DFT results

Ni2GaGe in P63/mmc by PBEsol -> formation energy from the elements -0.32 eV/atom
Pt5PdNb2 in C222, No. 21 by PBEsol -> formation energy from the elements -0.65 eV/atom
SrNiCu2 in R3m by AM05 -> formation energy from the elements 0.00 eV/atom
BaPt2BAs in I4mm by HSE06 -> formation energy from the elements -0.60 eV/atom
ordered K0.5Li0.5F in C2/m, No. 12 by HSE06 -> formation energy from the elements -2.84 eV/atom
CoCa4 in Pm-3m, No. 221 by SCAN+rVV10 -> formation energy from the elements 0.22 eV/atom
Hg3Cd3Se2TeS3 in Cm, No. 8 by rev-vdW-DF2 (remark: doubtful: it includes the strain energy of another functional's geometry) -> formation energy from the elements -0.37 eV/atom
Hf3ZrS8 in P2/m by SevenNet-0+D3(BJ) (machine-learned potential) -> formation energy from the elements -1.59 eV/atom
PdRh in P-6m2, No. 187 by RPA@r²SCAN (remark: doubtful: it includes the strain energy of another functional's geometry) -> formation energy from the elements 0.09 eV/atom
CuNa2CsO2 in I4/mmm, No. 139 by PBEsol -> formation energy from the elements -1.11 eV/atom
RhNb in P2_1/m, No. 11 by PBEsol -> formation energy from the elements -0.42 eV/atom
Ca2Mg3Ag in R-3m by optPBE-vdW -> formation energy from the elements -0.20 eV/atom